Computed values

1. Co-Ni-Ga compound CoNiGa2 in P4/mmm, no. 123: LDA electronic DOS in a window of about ±0.2 eV centered on the Fermi energy 0.703 states/eV per atom, mean carrier speed at the Fermi energy 3.598 10⁵ m/s, spin polarization around the Fermi energy -13.65 %, highest spin moment of any atom 0.448 μ_B
2. Ba3SrCu4Sb4 in C2/m: rev-vdW-DF2 (remark: doubtful: it includes the strain energy of another functional's geometry) excess enthalpy over a mechanical mixture of P63/mmc BaCuSb and P63/mmc SrCuSb 4.717 meV atom⁻¹
3. plattnerite (lead dioxide), (110) in-plane biaxial strain of +0.5%: r²SCAN unit-cell edge length a 4.993 Å, c-axis lattice parameter 3.422 Å, calculated density 9.314 g/cm^3, average nearest-neighbour interatomic distance 2.171 Å, min. O–1NN distance 2.164 Å, distance from O to its farthest first-shell neighbor 2.189 Å; vs measured: unstrained PbO2 (plattnerite, P42/mnm): density 9.375 g/cm³ (given as specific gravity); unstrained PbO2 (tP6, P42/mnm): a = 4.96 Å
4. Mo-Zn-Al compound MoZnAl2 in I-4m2, no. 119: PET-OMat-S (machine-learned potential) (remark: without LO-TO splitting) maximum zone-center phonon frequency (no LO-TO splitting) 344 1/cm